Simulation summary

Task: estimate the DFT-LDA result for Ge₃Sb₂SeTe₅ (R3m).
Answer: volume 27 Å³ per atom